{"formula": "VPtGa", "sg": "P-62m", "xc": "GGA-PBEsol", "DOS near E_F (about ±0.2 eV) [states/eV per atom]": 0.977, "near-E_F spin polarization [%]": 19.34, "G_VRH [GPa]": 68.78, "VRH-averaged elastic modulus E [GPa]": 185.3, "C11 [GPa]": 312.6, "C12 [GPa]": 200.4}
{"formula": "Hf2SnSb3", "sg": "P-4m2", "xc": "N12", "DOS near E_F (about ±0.2 eV) [states/eV per atom]": 0.338, "G_VRH [GPa]": 53.46, "VRH-averaged elastic modulus E [GPa]": 136.6, "C11 [GPa]": 150.5, "C12 [GPa]": 102.4, "C13 [GPa]": 49.50}
{"formula": "LaZn2Ga3", "sg": "#191", "xc": "BLYP", "DOS near E_F (about ±0.2 eV) [states/eV per atom]": 0.464}
{"formula": "Ti3MnFe2", "sg": "#123", "case": "8 GPa", "xc": "GGA-PBEsol", "DOS near E_F (about ±0.2 eV) [states/eV per atom]": 0.627, "near-E_F spin polarization [%]": -18.68, "maximum local spin moment [μB]": 0.270}
{"formula": "MnGaGe", "sg": "#129", "xc": "HISS", "DOS near E_F (about ±0.2 eV) [states/eV per atom]": 0.250, "near-E_F spin polarization [%]": -2.39, "maximum local spin moment [μB]": 4.287, "measured": "ordered moment = 1.66 μB (Cu2Sb type, for Mn, M(I) site)"}
{"formula": "YPtP", "sg": "#187", "xc": "MS0", "DOS near E_F (about ±0.2 eV) [states/eV per atom]": 0.350, "average v_F [10⁵ m/s]": 5.902}
{"formula": "Ti3S3Se2Te", "sg": "#146", "case": "+3.6% strain along the [0001] axis, no transverse cell relaxation", "xc": "rVV10", "DOS near E_F (about ±0.2 eV) [states/eV per atom]": 0.370, "strain energy [meV per atom]": 3.212, "uniaxial stress (tension positive) [GPa]": 1.161}
{"formula": "Ta4Rh3", "sg": "P6/mmm", "xc": "GGA-PBEsol", "DOS near E_F (about ±0.2 eV) [states/eV per atom]": 0.754, "G_VRH [GPa]": 132.5, "VRH-averaged elastic modulus E [GPa]": 339.2, "C11 [GPa]": 493.0, "C12 [GPa]": 154.1, "C13 [GPa]": 128.0}
{"formula": "La3YO", "sg": "Pm-3m", "case": "at 0.5 GPa", "xc": "SCAN+rVV10", "DOS near E_F (about ±0.2 eV) [states/eV per atom]": 0.757}
{"formula": "BaSrMg", "sg": "#74", "case": "in the unit cell of BaCaMg", "xc": "HSE12s", "DOS near E_F (about ±0.2 eV) [states/eV per atom]": 1.208}
{"formula": "tantalum mononitride", "sg": "#221", "case": "in the unit cell of WN", "xc": "GGA-PBEsol", "DOS near E_F (about ±0.2 eV) [states/eV per atom]": 0.687}
{"formula": "SrYAl4", "sg": "#216", "case": "+1% equibiaxial strain in (110), other strain components zero", "xc": "r²SCAN", "DOS near E_F (about ±0.2 eV) [states/eV per atom]": 0.544, "strain energy [meV per atom]": 2.213, "half-trace of the in-plane stress tensor (compression negative) [GPa]": 1.573}
{"formula": "LaAuAl3", "sg": "I4mm", "xc": "optB88-vdW", "DOS near E_F (about ±0.2 eV) [states/eV per atom]": 0.270}
{"formula": "Ni3Sn", "sg": "P63/mmc", "xc": "BEEF-vdW", "DOS near E_F (about ±0.2 eV) [states/eV per atom]": 0.624}
{"formula": "hexagonal diamond tin", "case": "-0.5% biaxial strain parallel to (0001)", "xc": "GGA-PBEsol", "DOS near E_F (about ±0.2 eV) [states/eV per atom]": 0.054, "strain energy [meV per atom]": 0.742, "half-trace of the in-plane stress tensor (compression negative) [GPa]": -0.479}
{"formula": "Nb2PtS4Se2", "sg": "#156", "xc": "r²SCAN+D3(BJ)", "DOS near E_F (about ±0.2 eV) [states/eV per atom]": 0.482}